Computed values

formula; space group; theory; result
tetragonal Ba2Cu2TeSeF2; P4mm, #99; r2SCAN meta-GGA; "calculated E_g^dir 1.48 eV; calculated band gap with SOC 1.37 eV"
monoclinic RbSbB2O6; Cc, #9; HSE06 hybrid DFT; "calculated E_g^dir 5.14 eV; calculated band gap with SOC 4.87 eV; calculated lowest direct bandgap including spin-orbit interaction 5.14 eV"